First-principles data

| Compound | Space group | Theory | Calculated band gap [eV] |
|---|---|---|---|
| Al2Te2ClBr | Cm | HSE06+D3 | 3.04 |